Simulation summary

Within transition-state theory on ωB97M-V//r2SCAN+rVV10, the reaction Hf(NMe2)4 → Hf(NMe2)3* + NMe2* (Hf(NMe2)4 = tetrakis(dimethylamido)hafnium) at a full inhibitor layer of aniline (bound by aniline + OH* → C6H6N* + H2O; 4.6 per nm²), less one molecule per cell, on hydroxylated monoclinic HfO2(-111), with 2.3 terminal OH and 2.3 bridging OH per nm² (1.31 nm² cell, gas at 10 Pa) (remark: not checked against measurements; from a constrained structure, not a true saddle; the final products' energy is unknown; with estimated vibrations) is found to have a log10 of the net rate per site in s⁻¹ at 150 °C, for this reaction in the absence of competing ones of -46.6, a log10 of the net rate per site in s⁻¹ at 250 °C, for this reaction in the absence of competing ones of -39.4 and a log10 of the net rate per site in s⁻¹ at 350 °C, for this reaction in the absence of competing ones of -34.5. Within transition-state theory on r2SCAN+rVV10, the reaction Ru(tmm)(CO)3 → Ru(tmm)(CO)2* + CO (Ru(tmm)(CO)3 = tricarbonyl(trimethylenemethane)ruthenium) at a full inhibitor layer of 3-hexyne (bound by hexyne + H* → C6H11*; 3.1 per nm²), less one molecule per cell, on TiN(111), with a full layer of O in the places of the next N, and H on one O in three (1.62 nm² cell, gas at 10 Pa) (remark: not checked against measurements; a spectator ligand has slipped on or left its metal; from a constrained structure, not a true saddle; the true top may be higher; with estimated vibrations) is found to have a log10 of the net rate per site in s⁻¹ at 150 °C, for this reaction in the absence of competing ones of -30.9, a log10 of the net rate per site in s⁻¹ at 250 °C, for this reaction in the absence of competing ones of -24.9 and a log10 of the net rate per site in s⁻¹ at 350 °C, for this reaction in the absence of competing ones of -20.9.